formula	space group	system	theory	remark	average DOS within approximately ±0.2 eV of the Fermi level [states/eV per atom]
PtNiGeSi(110) surface	P4mm	7.1 Å film	PBE	-	0.355
LiAg2Cd	Fm-3m	(110) surface, 4.7 Å film	revPBE+D3(BJ)	doubtful	0.383
Ti3NbCN3(11-20) surface	R3m	6.0 Å film	PBEsol	-	0.480
NbSnS4	P2/m	ultrathin sheet, 1 layer	PBE	-	0.445